Crystal; System; Method; Remark; BE(Ru 3d5/2) relative to the Fermi edge with single-line experimental calibration [eV]; ΔBE(Ru 3d5/2) vs. the substrate peak [eV]; Initial-state Ru 3d5/2 chemical shift referenced to the substrate signal [eV]; Core-hole screening contribution to the Ru 3d5/2 BE shift relative to the substrate signal [eV]
Ru(0001)-p(2×2)-O (θ = 1/4, hcp sites); "surface Ru atom (bonded to O and 9 Ru, and to O of the adsorbate; 1.1 Å below the adsorbate-free surface's top heavy atom) beside intact adsorbed Si(OEt)4, adsorption density 0.99 nm⁻²"; r2SCAN ΔSCF on r2SCAN+rVV10 geometries; its lab check passed, but had no case like this; 280.15; 0.16; 0.22; -0.06